Ta3W2Mo (Cmmm), +1% biaxial strain in the (100) plane / r2SCAN meta-GGA (remark: doubtful) / E$_{strain}$: 2.470 meV per atom